Computed values

Formula; Space group; System; Theory; Remark; Result; measured
rhombohedral ordered Ge0.1Si0.9; R3m; -; PBEsol; doubtful: it includes the strain energy of another functional's geometry; formation energy 0.01 eV atom⁻¹; -
tetragonal HfGeO4 (hafnium germanate); P-4m2; -; PBEsol; doubtful; harmonic average of the effective mass of holes over crystal directions 1.582 m_e; -
trigonal AuCuSn2; P3m1; uniaxial strain ∥ [0001]: +2%; LDA; -; mean atomic volume 20.0 Å^3/atom; -
Cd3Se2Te; Cmc21; -2.4% uniaxial strain along [100]; bond-order (force field); -; "strain-induced change in total energy 1.758 meV per atom; uniaxial stress (+ tensile, − compressive) -0.955 GPa"; -
monoclinic GeSi2N4; Pm; uniaxial strain ∥ [010]: +3%; HSE06@PBE; -; theoretical electronic band gap 4.77 eV; -
orthorhombic Sr2HfPbO6; Pmm2; -; PBE; doubtful: it includes the strain energy of another functional's geometry; formation energy -2.48 eV atom⁻¹; -
trigonal Ge3S5Se; P3m1; -; PET-OMat-S+D3(BJ) (machine-learned potential); -; "stiffness matrix element C44 7.18 GPa; Voigt-Reuss-Hill Poisson ratio ν_VRH 0.301"; -
rhombohedral Cd4Sn2SiGeO12; R-3; -; PBE; -; mean atomic volume 11.4 Å^3/atom; -
triclinic Li4TeO5; P-1; biaxial ε_∥ = -3%, (010) plane; PBEsol; -; "longest Li–X distance (X = first-shell neighbor) 2.562 angstrom; lattice strain perpendicular to the (010) planes 2.606 %"; -
monoclinic Hf4CN3; C2/m; initial space group C2/m, form 1; r2SCAN+rVV10; doubtful: it includes the strain energy of another functional's geometry; formation energy -1.90 eV atom⁻¹; -
tetragonal LiInO2 (lithium indium oxide); I41/amd; biaxial ε_∥ = +1.2%, (001) plane; PBEsol; -; "a 4.391 angstrom; lattice constant c 9.106 angstrom; density 5.816 g/cm3; average distance from each atom to its closest neighbor 2.171 angstrom; shortest bond length from Li to its first coordination sphere 2.199 angstrom; longest Li–X distance (X = first-shell neighbor) 2.391 angstrom"; unstrained LiInO2 (tetragonal, α-LiFeO2 type, I41/amd): a = 4.316, c = 9.347 Å (X-ray diffraction)
rhombohedral ordered Mg0.5Zn0.5O; R-3m; uniaxial strain ∥ [1-100]: -2.4%; PBEsol; -; "lattice constant c 14.70 angstrom; density 5.352 g/cm3; average distance from each atom to its closest neighbor 2.076 angstrom; shortest bond length from O to its first coordination sphere 2.070 angstrom; longest O–X distance (X = first-shell neighbor) 2.155 angstrom; mean ε_trans 0.686 %"; -